Simulation summary

1. bare TiN(100), reaction [C2H5O]* + Ru(chd)(CO)3 → [C2H5O]Ru(chd)(CO)2* + CO (Ru(chd)(CO)3 = tricarbonyl(1,3-cyclohexadiene)ruthenium) at a full inhibitor layer of ethanol (bound by EtOH → C2H5O* + ½ H2; 6.7 per nm²), less one molecule per cell,, 1.78 nm² cell, gas at 10 Pa: transition-state theory on optB88-vdW//r2SCAN+rVV10 (remark: not checked against measurements; from a constrained structure, not a true saddle; the final products' energy is unknown; with estimated vibrations) log10 of the net rate per site in s⁻¹, ignoring competing reactions (150 °C) -38.0, log10 of the net rate per site in s⁻¹, ignoring competing reactions (250 °C) -31.3, log10 of the net rate per site in s⁻¹, ignoring competing reactions (350 °C) -26.7
2. bare Mo(110), reaction C3H7Si* → C3H7* + Si* at a full inhibitor layer of trichloro(propyl)silane (bound by Si(nPr)Cl3 → SiC3H7* + 3 Cl*; 2.0 per nm²), 1.54 nm² cell: transition-state theory on r2SCAN+rVV10 (remark: this method missed its lab check on layers' densities and losses; other bonds change too; the product can fall back, so it assumes a further step that takes 1 s; the products may lie far above their lowest places; with estimated vibrations) log10 of the net rate per site in s⁻¹, ignoring competing reactions (150 °C) -17.2, log10 of the net rate per site in s⁻¹, ignoring competing reactions (250 °C) -13.9, log10 of the net rate per site in s⁻¹, ignoring competing reactions (350 °C) -11.7, log10 of the net rate per site in s⁻¹, ignoring competing reactions (450 °C) -10.1
3. Si(100)-(2×1), with one OH and one H on each dimer, and every OH on the same side of the row, reaction O-H* + HfCp(NMe2)3 → O-Hf(C5H5)(NMe2)2* + HNMe2 (HfCp(NMe2)3 = (cyclopentadienyl)tris(dimethylamido)hafnium), 1.18 nm² cell, gas at 10 Pa: transition-state theory on rev-vdW-DF2//r2SCAN+rVV10 (remark: this method missed its lab check on sticking probabilities) log10 of the net rate per site in s⁻¹, ignoring competing reactions (150 °C) 4.1, log10 of the net rate per site in s⁻¹, ignoring competing reactions (250 °C) 4.1, log10 of the net rate per site in s⁻¹, ignoring competing reactions (350 °C) 3.7, log10 of the net rate per site in s⁻¹, ignoring competing reactions (450 °C) 3.0
4. bare (0001) face of ruthenium, reaction [C4H9S]* + HfCpCl3 → Cl* + [C4H9S]Hf(C5H5)Cl2 (HfCpCl3 = trichloro(cyclopentadienyl)hafnium) at a full inhibitor layer of butanethiol (bound by BuSH → C4H9S* + ½ H2; 5.7 per nm²), less one molecule per cell,, 1.57 nm² slab cell, gas phase at 10 Pa: transition-state theory on r2SCAN+rVV10 (remark: not checked against measurements; from a constrained structure, not a true saddle; with estimated vibrations) log10 of the net rate per site in s⁻¹, ignoring competing reactions (150 °C) -13.9, log10 of the net rate per site in s⁻¹, ignoring competing reactions (250 °C) -11.6, log10 of the net rate per site in s⁻¹, ignoring competing reactions (350 °C) -10.1
5. disordered RuO2 layer on Ru(0001), with 3.8 OH per nm² (a model of ruthenium's native oxide), reaction hexyne → C6H10* (in which its C bonds to the surface's O; hexyne = 3-hexyne), 1.57 nm² cell, gas at 10 Pa: transition-state theory on r2SCAN+rVV10 (remark: this method missed its lab check on sticking probabilities; one patch of a glass that a learned potential made; with estimated vibrations) log10 of the net rate per site in s⁻¹, ignoring competing reactions (150 °C) -0.2, log10 of the net rate per site in s⁻¹, ignoring competing reactions (250 °C) 0.6, log10 of the net rate per site in s⁻¹, ignoring competing reactions (350 °C) 0.4, log10 of the net rate per site in s⁻¹, ignoring competing reactions (450 °C) 0.2
6. bare (110) face of tungsten, reaction [C4H10O3Si]H* + HfCp(NMe2)3 → [C4H10O3Si]Hf(C5H5)(NMe2)2* + HNMe2 (HfCp(NMe2)3 = (cyclopentadienyl)tris(dimethylamido)hafnium) at a full inhibitor layer of butyltrihydroxysilane (bound by Si(nBu)(OH)3 → SiC4H11O3* + ½ H2; 5.4 per nm²), less one molecule per cell,, 1.48 nm² slab cell, gas phase at 10 Pa: transition-state theory on optB88-vdW//r2SCAN+rVV10 (remark: not checked against measurements; a product has no bond to the surface, and might desorb; an unconfirmed saddle; the reference layer relaxed to a lower form; the separated products may be too high; with estimated vibrations) log10 of the net rate per site in s⁻¹, ignoring competing reactions (150 °C) -12.2, log10 of the net rate per site in s⁻¹, ignoring competing reactions (250 °C) -11.2, log10 of the net rate per site in s⁻¹, ignoring competing reactions (350 °C) -10.5
7. amorphous HfO<sub>2</sub> with 6.7 OH/nm², reaction O-H* + HfCp(OMe)3 → O-Hf(OMe)3* + CpH (HfCp(OMe)3 = (cyclopentadienyl)trimethoxohafnium) at a full inhibitor layer of butanethiol (bound by BuSH + OH* → C4H9S* + H2O; 3.3 per nm²), less one molecule per cell,, 1.19 nm² slab cell, gas phase at 10 Pa: transition-state theory on optB88-vdW//r2SCAN+rVV10 (remark: not checked against measurements; one patch of a glass that a learned potential made; with estimated vibrations) log10 of the net rate per site in s⁻¹, ignoring competing reactions (150 °C) -4.1, log10 of the net rate per site in s⁻¹, ignoring competing reactions (250 °C) -3.5, log10 of the net rate per site in s⁻¹, ignoring competing reactions (350 °C) -4.0
8. bare (111) face of copper, reaction Ru(tmm)(CO)3 → Ru(tmm)(CO)2* + CO* (Ru(tmm)(CO)3 = tricarbonyl(trimethylenemethane)ruthenium) at a full inhibitor layer of HCOOH (bound by HCOOH → CHO2* + ½ H2; 6.7 per nm²), 1.48 nm² slab cell, gas phase at 10 Pa: transition-state theory on optB88-vdW//r2SCAN+rVV10 (remark: not checked against measurements; a lower path may exist; from a constrained structure, not a true saddle; the inhibitors move aside, over an unknown barrier; the product can fall back, so it assumes a further step that takes 1 s; with estimated vibrations) log10 of the net rate per site in s⁻¹, ignoring competing reactions (150 °C) -22.0, log10 of the net rate per site in s⁻¹, ignoring competing reactions (250 °C) -20.3, log10 of the net rate per site in s⁻¹, ignoring competing reactions (350 °C) -19.2
9. methylated amorphous SiO2 (a model of SiOCH), with 2.8 Si-CH3 and 1.4 OH per nm², carrying the product of O-H* + Ru(EtCp)(NC4H4) → O-Ru(EtCp)* + pyrrole, reaction Ru(EtCp)* + H2 → RuH* + EtCpH, 1.45 nm² slab cell, gas phase at 10 Pa: transition-state theory on ωB97M-V//r2SCAN+rVV10 (remark: not checked against measurements; from a constrained structure, not a true saddle; one patch of a glass that a learned potential made; the adsorbed and transition states count from slightly different forms of the surface; the reference surface relaxed to a lower form; the slab may have a lower form; with estimated vibrations) log10 of the net rate per site in s⁻¹, ignoring competing reactions (150 °C) -27.3, log10 of the net rate per site in s⁻¹, ignoring competing reactions (250 °C) -20.5, log10 of the net rate per site in s⁻¹, ignoring competing reactions (350 °C) -15.9, log10 of the net rate per site in s⁻¹, ignoring competing reactions (450 °C) -12.6
10. bare (111) face of platinum, reaction C5H4N* + H2 → pyridine + H* at a full inhibitor layer of pyridine (bound by pyridine → C5H4N* + ½ H2; 4.2 per nm²), 1.67 nm² slab cell, gas phase at 10 Pa: transition-state theory on rev-vdW-DF2//r2SCAN+rVV10 (remark: r2SCAN+rVV10 missed its lab check on layers' densities and losses; the loss may only thin the layer) log10 of the net rate per site in s⁻¹, ignoring competing reactions (150 °C) -2.1, log10 of the net rate per site in s⁻¹, ignoring competing reactions (250 °C) -1.1, log10 of the net rate per site in s⁻¹, ignoring competing reactions (350 °C) -0.3, log10 of the net rate per site in s⁻¹, ignoring competing reactions (450 °C) 0.2
11. amorphous WO3 with 4.1 OH per nm² (a model of tungsten's native oxide), carrying the product of MoO2(acac)2 → MoO2(acac)* + acac*, reaction MoO2(acac)* + H2 → (MoO2(acac)·H2)* (with its H-H bond parted), 1.46 nm² cell, gas at 10 Pa: transition-state theory on HSE06-D3(BJ)//r2SCAN+rVV10 (remark: not checked against measurements; a spin crossing wasn't calculated; one patch of a glass that a learned potential made; other bonds change too; the path was followed in a higher electronic state; the precursor's own reaction is doubtful; with estimated vibrations) log10 of the net rate per site in s⁻¹, ignoring competing reactions (150 °C) -16.2, log10 of the net rate per site in s⁻¹, ignoring competing reactions (250 °C) -12.6, log10 of the net rate per site in s⁻¹, ignoring competing reactions (350 °C) -10.2, log10 of the net rate per site in s⁻¹, ignoring competing reactions (450 °C) -8.5
12. w-CoO(0001) with a bridging OH density of 5.7 × 10¹⁴ cm⁻² (Co native oxide model), reaction [C6H6N]* + Ru(tmm)(CO)3 → [C6H6N]Ru(tmm)(CO)2* + CO (Ru(tmm)(CO)3 = tricarbonyl(trimethylenemethane)ruthenium) at a full inhibitor layer of aniline (bound by aniline + OH* → C6H6N* + H2O; 3.6 per nm²), 1.40 nm² slab cell, gas phase at 10 Pa: transition-state theory on optB88-vdW//r2SCAN+rVV10 (remark: not checked against measurements; from a constrained structure, not a true saddle; the final products' energy is unknown; this method nearly closes the oxide's gap; with estimated vibrations) log10 of the net rate per site in s⁻¹, ignoring competing reactions (150 °C) -40.6, log10 of the net rate per site in s⁻¹, ignoring competing reactions (250 °C) -32.9, log10 of the net rate per site in s⁻¹, ignoring competing reactions (350 °C) -27.7
13. amorphous Al<sub>2</sub>O<sub>3</sub> with 7.2 OH/nm², reaction O-[C3H9Si]* + InCp → O-In* + [C3H9Si]C5H5 (InCp = (cyclopentadienyl)indium) at a full inhibitor layer of (dimethylamino)trimethylsilane (bound by SiMe3(NMe2) + H* → SiC3H9* + C2H7N; 2.7 per nm²), 1.11 nm² slab cell, gas phase at 10 Pa: transition-state theory on r2SCAN+rVV10 (remark: not checked against measurements; an unconfirmed saddle; one patch of a glass that a learned potential made; the slab has a lower form; with estimated vibrations) log10 of the net rate per site in s⁻¹, ignoring competing reactions (150 °C) -22.0, log10 of the net rate per site in s⁻¹, ignoring competing reactions (250 °C) -17.7, log10 of the net rate per site in s⁻¹, ignoring competing reactions (350 °C) -14.8
14. NH<sub>2</sub>/NH-terminated amorphous Si<sub>3</sub>N<sub>4</sub> (4.3 NH<sub>2</sub>/nm², 4.3 NH/nm²), reaction N-[C6H12BO2]* + Ru(EtCp)2 → N-Ru(EtCp)* + [C6H12BO2]EtCp (Ru(EtCp)2 = bis(ethylcyclopentadienyl)ruthenium) at a full inhibitor layer of pinacolborane (bound by HBpin + H* → BC6H12O2* + H2; 1.7 per nm²), 1.16 nm² slab cell, gas phase at 10 Pa: transition-state theory on rev-vdW-DF2//r2SCAN+rVV10 (remark: not checked against measurements; from a constrained structure, not a true saddle; its edge-sharing tetrahedra may be unusually reactive; one patch of a glass that a learned potential made; the final products' energy is unknown; the slab has a lower form; with estimated vibrations) log10 of the net rate per site in s⁻¹, ignoring competing reactions (150 °C) -67.5, log10 of the net rate per site in s⁻¹, ignoring competing reactions (250 °C) -54.9, log10 of the net rate per site in s⁻¹, ignoring competing reactions (350 °C) -46.3
15. distorted bare cubic TaN(100) surface, reaction EtOH → OEt* + H* (by O-H scission, with the H going to the surface's N; EtOH = ethanol), 1.54 nm² slab cell, gas phase at 10 Pa: transition-state theory on rev-vdW-DF2//r2SCAN+rVV10 (remark: this method missed its lab check on sticking probabilities; a structure isn't fully relaxed; its electronic state is in doubt; the ideal slab's distortion is peculiar to this cell; the product can fall back, so it assumes a further step that takes 1 s) log10 of the net rate per site in s⁻¹, ignoring competing reactions (150 °C) 4.5, log10 of the net rate per site in s⁻¹, ignoring competing reactions (250 °C) 2.2, log10 of the net rate per site in s⁻¹, ignoring competing reactions (350 °C) -0.3, log10 of the net rate per site in s⁻¹, ignoring competing reactions (450 °C) -2.0
16. amorphous MoO3 with 4.1 OH per nm² (a model of molybdenum's native oxide), carrying the product of Ru(dmbd)(CO)3 → Ru(dmbd)(CO)2* + CO, reaction Ru(dmbd)(CO)2* + H2 → Ru(dmbd)(CO)(H2)* + CO, 1.46 nm² slab cell, gas phase at 10 Pa: transition-state theory on r2SCAN+rVV10 (remark: not checked against measurements; from a constrained structure, not a true saddle; its electronic state is in doubt; one patch of a glass that a learned potential made; the precursor's own reaction is doubtful; with estimated vibrations) log10 of the net rate per site in s⁻¹, ignoring competing reactions (150 °C) -11.5, log10 of the net rate per site in s⁻¹, ignoring competing reactions (250 °C) -8.5, log10 of the net rate per site in s⁻¹, ignoring competing reactions (350 °C) -6.5, log10 of the net rate per site in s⁻¹, ignoring competing reactions (450 °C) -5.1
17. amorphous Ta2O5 with 4.7 OH per nm², carrying the product of O-H* + RuCp2 → O-Ru(C5H5)* + CpH, reaction Ru(C5H5)* + H2 → RuH(C5H5)* + H* (with that H on an atom that held the fragment), 1.27 nm² cell, gas at 10 Pa: transition-state theory on r2SCAN+rVV10 (remark: not checked against measurements; a bond of the adsorbed molecule is much longer than in the gas; one patch of a glass that a learned potential made; the adsorbed and transition states count from slightly different forms of the surface; the product can fall back, so it assumes a further step that takes 1 s; the slab has a lower form) log10 of the net rate per site in s⁻¹, ignoring competing reactions (150 °C) -11.3, log10 of the net rate per site in s⁻¹, ignoring competing reactions (250 °C) -11.1, log10 of the net rate per site in s⁻¹, ignoring competing reactions (350 °C) -11.0, log10 of the net rate per site in s⁻¹, ignoring competing reactions (450 °C) -10.9
18. clean C54-TiSi<sub>2</sub>(001) surface, reaction C5H13O2Si* + H2O → C5H14O3Si + H* at a full inhibitor layer of trimethoxy(propyl)silane (bound by Si(nPr)(OMe)3 → SiC5H13O2* + CH3O*; 1.3 per nm²), 1.57 nm² slab cell, gas phase at 10 Pa: transition-state theory on optB88-vdW//r2SCAN+rVV10 (remark: r2SCAN+rVV10 missed its lab check on layers' densities and losses; a higher saddle may lie on the way; other bonds change too; the slab has a lower form; with estimated vibrations) log10 of the net rate per site in s⁻¹, ignoring competing reactions (150 °C) -1.5, log10 of the net rate per site in s⁻¹, ignoring competing reactions (250 °C) 0.4, log10 of the net rate per site in s⁻¹, ignoring competing reactions (350 °C) 1.2, log10 of the net rate per site in s⁻¹, ignoring competing reactions (450 °C) 1.4
19. NH<sub>2</sub>/OH/NH-terminated amorphous Si<sub>2</sub>N<sub>2</sub>O (1.7, 3.4 and 3.4 groups/nm², respectively), reaction O-[C3H9Si]* + Ru(EtCp)2 → O-Ru(EtCp)* + [C3H9Si]EtCp (Ru(EtCp)2 = bis(ethylcyclopentadienyl)ruthenium) at a full inhibitor layer of (dimethylamino)trimethylsilane (bound by SiMe3(NMe2) + H* → SiC3H9* + C2H7N; 2.5 per nm²), less one molecule per cell,, 1.18 nm² slab cell, gas phase at 10 Pa: transition-state theory on optB88-vdW//r2SCAN+rVV10 (remark: not checked against measurements; a higher saddle may lie on the way; from a constrained structure, not a true saddle; its edge-sharing tetrahedra may be unusually reactive; one patch of a glass that a learned potential made; the slab has a lower form; with estimated vibrations) log10 of the net rate per site in s⁻¹, ignoring competing reactions (150 °C) -36.5, log10 of the net rate per site in s⁻¹, ignoring competing reactions (250 °C) -29.8, log10 of the net rate per site in s⁻¹, ignoring competing reactions (350 °C) -25.2
20. OH/H-terminated Si<sub>0.5</sub>Ge<sub>0.5</sub>(100) (Si-OH and Ge-H on every dimer, alternating from side to side along the row), reaction Ge-H* + Hf(NMe2)4 → Ge-Hf(NMe2)3* + HNMe2 (Hf(NMe2)4 = tetrakis(dimethylamido)hafnium), 1.22 nm² slab cell, gas phase at 10 Pa: transition-state theory on ωB97M-V//r2SCAN+rVV10 (remark: r2SCAN+rVV10 missed its lab check on sticking probabilities; one random arrangement of the alloy; with estimated vibrations) log10 of the net rate per site in s⁻¹, ignoring competing reactions (150 °C) -4.0, log10 of the net rate per site in s⁻¹, ignoring competing reactions (250 °C) -4.5, log10 of the net rate per site in s⁻¹, ignoring competing reactions (350 °C) -4.8, log10 of the net rate per site in s⁻¹, ignoring competing reactions (450 °C) -5.0
21. hydroxylated w-ZnO(0001) with 5.6 bridging OH nm⁻², reaction SiMe3(NMe2) → SiMe3* + NMe2* (SiMe3(NMe2) = (dimethylamino)trimethylsilane), 1.08 nm² slab cell, gas phase at 10 Pa: transition-state theory on r2SCAN+rVV10 (remark: this method missed its lab check on sticking probabilities; a lower path may exist; an unconfirmed saddle; includes a rearrangement of the surface; other bonds change too; the polar slab has an unscreened field; the product can fall back, so it assumes a further step that takes 1 s; the saddle may be that of another motion; with estimated vibrations) log10 of the net rate per site in s⁻¹, ignoring competing reactions (150 °C) -0.3, log10 of the net rate per site in s⁻¹, ignoring competing reactions (250 °C) -0.9, log10 of the net rate per site in s⁻¹, ignoring competing reactions (350 °C) -1.4